alpha-Al2O3, Al-site Y paired with Al-site Zr, charge -1, spin 1, about C1 symmetry, nucleus: Al with 6 O at 1.73 to 2.05 Å, 3.64 Å from the atom with the most spin by HSE06 hybrid DFT (remark: the isotropic part lacks core polarization) -> principal ²⁷Al hyperfine coupling of smallest magnitude 9.07 MHz, intermediate-magnitude principal value of the ²⁷Al hyperfine tensor 9.31 MHz, largest-magnitude principal value of the ²⁷Al hyperfine tensor 11.2 MHz
AlN, Al-site Ta, charge -1, spin 3/2, about Cs symmetry, nucleus: Al with 4 N at 1.85 to 1.91 Å, 3.34 Å from the atom with the most spin by HSE06 hybrid DFT (remark: sensitive to the k-mesh; the isotropic part lacks core polarization) -> principal ²⁷Al hyperfine coupling of smallest magnitude 10.3 MHz, intermediate-magnitude principal value of the ²⁷Al hyperfine tensor 10.5 MHz, largest-magnitude principal value of the ²⁷Al hyperfine tensor 12.4 MHz